DFT results

an adlayer of SiCl on Mo(110), 1.12 nm² cell by rev-vdW-DF2 → eΦ at an adsorbate coverage of 3.6 per nm² 5.65 eV, mean atoms-in-molecules (Bader) net charge per adsorbate at 3.6 per square nanometre -0.32 e, eΦ at an adsorbate coverage of 5.3 per nm² 5.47 eV, mean atoms-in-molecules (Bader) net charge per adsorbate at 5.3 per square nanometre -0.23 e, eΦ at an adsorbate coverage of 7.1 per nm² 5.35 eV, mean atoms-in-molecules (Bader) net charge per adsorbate at 7.1 per square nanometre -0.20 e
adlayer of EtCp on Ru(10-15), supercell area of 1.35 nm² by rev-vdW-DF2 → eΦ at an adsorbate coverage of 3.0 per nm² 3.59 eV, mean atoms-in-molecules (Bader) net charge per adsorbate at 3.0 per square nanometre -0.37 e
atomic zinc overlayer on the copper (111) surface, supercell area of 0.9 nm² by rev-vdW-DF2 (remark: lies above a mixture of thinner and denser layers in rev-vdW-DF2) → eΦ at an adsorbate coverage of 11.1 per nm² 4.59 eV, mean atoms-in-molecules (Bader) net charge per adsorbate at 11.1 per square nanometre 0.07 e, eΦ at an adsorbate coverage of 13.3 per nm² 4.61 eV, mean atoms-in-molecules (Bader) net charge per adsorbate at 13.3 per square nanometre 0.06 e, eΦ at an adsorbate coverage of 15.5 per nm² 4.64 eV, mean atoms-in-molecules (Bader) net charge per adsorbate at 15.5 per square nanometre 0.06 e
CHC overlayer on Ir(211), supercell area of 1.09 nm² by rev-vdW-DF2 → eΦ at an adsorbate coverage of 0.9 per nm² 5.34 eV, mean atoms-in-molecules (Bader) net charge per adsorbate at 0.9 per square nanometre -0.51 e, eΦ at an adsorbate coverage of 2.7 per nm² 4.96 eV, mean atoms-in-molecules (Bader) net charge per adsorbate at 2.7 per square nanometre -0.51 e, eΦ at an adsorbate coverage of 3.7 per nm² 4.77 eV, mean atoms-in-molecules (Bader) net charge per adsorbate at 3.7 per square nanometre -0.51 e